{"compound": "Mg3TeO6", "space_group": "Ia-3", "method": "HSE06 hybrid DFT", "calculated minimum direct energy gap [eV]": 4.19}